Computed values

Formula  Space group  System  Theory  Remark  Result
SnGeCO6  No. 149  -  SOGGA11  without LO-TO splitting  ω_max(Γ) 820 cm^-1
RuPd5  P-62m  +3% uniaxial strain along [11-20]  SCAN+rVV10  -  calculated Eg 0.00 eV